First-principles data

[r²SCAN] As-doped 4H-SiC (P6₃mc, 0.781% of C sites substituted, 3.8×10²⁰ cm⁻³), periodic neutral impurity centers of 3m symmetry, hexagonal site with a first shell of 4 Si, pristine r2SCAN lattice vectors, non-SOC calculation (remark: not checked against measurements; another form is close in energy, and other methods may prefer it): E_F relative to the CB edge (undoped host, rigid bands, equal number of added electrons) = 0.212 eV, DOS(E_F) of the pristine host under equivalent rigid-band electron doping = 4e+21 per eV per cm³
[r²SCAN] heavily Bi-doped Si3Ge (P-4m2) with 2.08% substitution on the Si sublattice (7.5×10²⁰ cm⁻³), ordered alloy, periodic array of neutral dopants, site beside 2 Si and 2 Ge, at the undoped r2SCAN lattice, site symmetry mm2, no spin-orbit coupling (remark: not checked against measurements; another form is close in energy, and other methods may prefer it; the sampled k-points may miss some valleys): E_F − E_C = 0.345 eV
[r²SCAN] Si-doped InP (F-43m, 7.3×10²⁰ cm⁻³, 3.7% of In sites substituted), periodically arranged neutral impurities, cell dimensions from r2SCAN+rVV10 for the undoped crystal, no spin-orbit interaction (remark: not checked against measurements; the band is ill-defined at some k-points; the Fermi level is uncertain; the sampled k-points may miss some valleys): E_F − E_C = 0.982 eV
[TASK on r²SCAN geometries] niobium-doped P6₃mc ZnO with 2.08% substitution on the zinc sublattice (8.8×10²⁰ dopant atoms/cm³), periodic array of neutral dopants, at the undoped r2SCAN lattice, site symmetry m, no spin-orbit coupling (remark: not checked against measurements; another form is close in energy, and other methods may prefer it; dopant states pin the Fermi level, so the carrier count is an estimate): E_F relative to the CB edge (undoped host, rigid bands, equal number of added electrons) = 1.267 eV, DOS(E_F) of the pristine host under equivalent rigid-band electron doping = 2.2e+21 per eV per cm³